Simulation summary

Formula; Symmetry; Case; Method; Remark; Result
CoMo3; Immm; +0.5% uniaxial strain along [001]; HISS; -; "density of states within about 0.2 eV of the Fermi level 0.480 states/eV per atom; spin polarisation near the Fermi level -0.21 %; largest spin moment on one atom 2.092 μB"
PtNi2Pb; I-4m2; on the lattice of PtNi2Ga; PBEsol+SOC; -; "density of states within about 0.2 eV of the Fermi level 0.484 states/eV per atom; largest spin moment on one atom 0.000 μB"
PtNi3; R-3m; +1.5% shear strain between [1-100] and [0001]; HSE06; -; "density of states within about 0.2 eV of the Fermi level 0.235 states/eV per atom; spin polarisation near the Fermi level 0.06 %; largest spin moment on one atom 1.175 μB"
Co2N (dicobalt nitride); Pnnm; +5.4% shear strain between [001] and [100]; MS-PBEl; -; "density of states within about 0.2 eV of the Fermi level 0.750 states/eV per atom; energy relative to the unstrained cell 8.939 meV/atom; shear stress 5.770 GPa"
Hf3NbPd2; P4mm; -; r2SCAN; -; "density of states within about 0.2 eV of the Fermi level 0.602 states/eV per atom; Drude plasma energy (mean over directions) 3.758 eV; Drude plasma energy (in the basal plane) 4.041 eV; Drude plasma energy (along c) 3.118 eV; resistivity times mean free path, ρλ (mean over directions) 16.75 10⁻¹⁶ Ω m²; resistivity times mean free path, ρλ (in the basal plane) 14.99 10⁻¹⁶ Ω m²"
Al4NbRu5; P4/mmm; -; PBEsol; -; "density of states within about 0.2 eV of the Fermi level 0.620 states/eV per atom; shear modulus (Hill average) 112.7 GPa; Young's modulus (Hill average) 289.5 GPa; elastic constant C11 360.2 GPa; elastic constant C12 150.7 GPa; elastic constant C13 155.5 GPa"
AlBaSn; P-6m2; -; PBEsol; -; "density of states within about 0.2 eV of the Fermi level 0.519 states/eV per atom; mean Fermi velocity 4.869 10⁵ m/s"
Al5Ru; P2/m; -; PBEsol; -; "density of states within about 0.2 eV of the Fermi level 0.406 states/eV per atom; shear modulus (Hill average) 60.97 GPa; Young's modulus (Hill average) 156.9 GPa; Poisson's ratio (Hill average) 0.287; longitudinal speed of sound in a polycrystal 6.831 km/s; transverse speed of sound in a polycrystal 3.736 km/s"
LiO; P42/mmc; -; BLYP; -; "density of states within about 0.2 eV of the Fermi level 0.500 states/eV per atom; Drude plasma energy (mean over directions) 5.545 eV; Drude plasma energy (along c) 9.385 eV; resistivity times mean free path, ρλ (mean over directions) 12.62 10⁻¹⁶ Ω m²; resistivity times mean free path, ρλ (in the basal plane) 43.47 10⁻¹⁶ Ω m²; resistivity times mean free path, ρλ (along c) 5.215 10⁻¹⁶ Ω m²"
SrAuSn; P4/nmm; -; PBEsol; -; "density of states within about 0.2 eV of the Fermi level 0.575 states/eV per atom; shear modulus (Hill average) 19.33 GPa; Young's modulus (Hill average) 50.86 GPa; elastic constant C11 80.44 GPa; elastic constant C12 20.36 GPa; elastic constant C13 34.48 GPa"
BaGa2In2; I4/mmm; +2.4% biaxial strain in the (110) plane; OFR2; -; "density of states within about 0.2 eV of the Fermi level 0.257 states/eV per atom; energy relative to the unstrained cell 9.078 meV/atom; mean in-plane stress, positive in tension 2.166 GPa"
LaCdSi2; P-3m1; -; PBEsol; -; "density of states within about 0.2 eV of the Fermi level 0.377 states/eV per atom; shear modulus (Hill average) 26.90 GPa; Young's modulus (Hill average) 72.02 GPa; elastic constant C11 128.1 GPa; elastic constant C12 51.29 GPa; elastic constant C13 51.97 GPa"
In4GaN2Sb3; R3m; -; optB88-vdW; -; density of states within about 0.2 eV of the Fermi level 0.202 states/eV per atom
CoCuNi; I4mm; -; LDA; -; "density of states within about 0.2 eV of the Fermi level 0.956 states/eV per atom; mean Fermi velocity 3.023 10⁵ m/s; spin polarisation near the Fermi level -63.33 %; largest spin moment on one atom 1.586 μB"
Bi2Rb; Fd-3m; -; r2SCAN; doubtful; density of states within about 0.2 eV of the Fermi level 0.673 states/eV per atom
NbPd2Zn3; P4mm; -; PBEsol; -; "density of states within about 0.2 eV of the Fermi level 0.485 states/eV per atom; shear modulus (Hill average) 57.98 GPa; Young's modulus (Hill average) 153.9 GPa; elastic constant C11 220.5 GPa; elastic constant C12 116.9 GPa; elastic constant C13 126.8 GPa"